DFT results

tetragonal Ga7 In1 (I4/mmm) | DFT (r2SCAN) | formation energy: 0.14 eV/atom